Computed values

Zn2Pd3O8 (zinc palladium oxide) [R-3m], spin-unpolarized; r2SCAN+U; density 6.55 g/cm³
CuAl2AsSe2 [I-4m2]; HSE06 hybrid DFT; calculated band gap 1.83 eV
RbTlEr4Ta2W4O24 [P-1]; r2SCAN meta-GGA; shear modulus 24 GPa; Young's modulus 63 GPa
tetragonal PbWO4; r2SCANh, of the electrons alone, at long wavelengths; birefringence 0.056; refractive index 2.095 [expt.: size of the birefringence = 0.08 (stolzite, at 589 nm), refractive index = 2.16 (tetragonal)]
MnBeB3 (manganese beryllium boride) [Cm]; r2SCAN meta-GGA; formation energy -0.16 eV per atom
ordered Cd0.5Zn0.5AsP [C2221]; r2SCAN meta-GGA; net magnetic moment 0.00 μB per atom
CrCoB8 [P2/m]; r2SCAN meta-GGA; volume 7.3 Å³ per atom
Li3ScTi4Co2Ni3Ge5 [C2], temperature: 600, bands: hse06, carriers: holes, doping: 21; phonons at Γ and the response to a field (r2SCAN+rVV10); static permittivity, as AMSET was given it 30.2; polar phonon's effective energy 37 meV
RbNbSe2 (rubidium niobium selenide) [P63/mmc]; r2SCAN+rVV10; bulk modulus 65 GPa
Zr(TeO3)2 [P21/c]; r2SCAN+rVV10; bulk modulus 44 GPa
Cu4MgNb2Te8 (copper magnesium niobium telluride) [I-42m]; AMSET without the carriers' screening of phonons (r2SCAN's bands fitted to HSE06's, with spin-orbit coupling); mobility of holes at 600 K by AMSET 41 cm²/(V s); peak power factor with holes at 600 K by AMSET 13.8 μW/(cm K²); Seebeck coefficient with 10¹⁹ holes per cm³ at 600 K by AMSET 403 μV/K; peak figure of merit with holes at 600 K for an assumed lattice 0.63; mobility of holes at 600 K by AMSET along the second-best axis 59 cm²/(V s); rate at which polar phonons scatter holes in the pure crystal at 600 K 38.6 per ps
InCr2Te4 (indium chromium telluride) [Fd-3m], (210) surface plane; r2SCAN meta-GGA; surface energy 0.49 J/m²
CaScAsF2 [P3m1]; r2SCAN meta-GGA; strength of the strongest infrared line 514 km/mol per formula unit; strength per volume of all the infrared lines 27.82 km/mol per Å³; share of the strongest infrared line in the strength of all 22 %; highest vibration at Γ, without the longitudinal shift 345 cm⁻¹
ZnSiO3 [Pbcn]; r2SCAN meta-GGA; net magnetic moment 0.00 μB per atom
Ta2NbB2 (tantalum niobium boride) [P4/mbm]; r2SCAN meta-GGA; spin polarisation of the current, negative for the minority spin 0.00 %; lowest plasma frequency of any direction 4.32 eV; highest plasma frequency of any direction 5.39 eV; resistivity times mean free path 15.3 10⁻¹⁶ Ω m²; resistivity times mean free path, along the best axis 12.0 10⁻¹⁶ Ω m²; resistivity times mean free path, along the worst axis 17.8 10⁻¹⁶ Ω m²
Ho-Al compound HoAl3 [R-3m]; r2SCAN meta-GGA; bulk modulus 83 GPa
Zr2GeN4 [Fd-3m], (100) surface; r2SCAN meta-GGA; work function 4.74 eV
Ta5W4Sb3 (tantalum tungsten antimonide) [P42/mmc]; r2SCAN+rVV10; shear modulus 114 GPa; Young's modulus 295 GPa
ordered InAs0.6P0.4 [Imm2]; r2SCAN+rVV10; shear modulus 31 GPa; Young's modulus 79 GPa
Cu3Ti2O6 (copper titanium oxide) [C2/m]; r2SCAN+U; calculated band gap 1.38 eV
Lu2MoO6 [P2/c], temperature: 300; r2SCAN+U; lattice thermal conductivity along c at 300 K by the Boltzmann equation in r2SCAN+U 4.19 W/(m K)
CsFe4Te4 (cesium iron telluride) [Pmmm]; r2SCAN meta-GGA; largest atomic moment 3.16 μB; magnetisation 0.00 T; lead of parallel spins over the best other order -140 meV per magnetic atom
ScCuGe [P-62m], spin-orbit: if heavy; r2SCAN with the coupling to phonons; Sommerfeld coefficient γ in r2SCAN, with any correction for spin-orbit coupling 1.16 mJ/(mol K²)
Sc3C4 (scandium carbide) [I4/m], (101) surface plane; r2SCAN meta-GGA; surface energy 1.96 J/m²